r²SCAN run on Mn4GaGe3 in R3, rhombohedral finished: average volume per atom = 14.5 Å³/atom
r²SCAN run on Mg5Rh(CN2)6 in C2/m, monoclinic finished: average volume per atom = 10.9 Å³/atom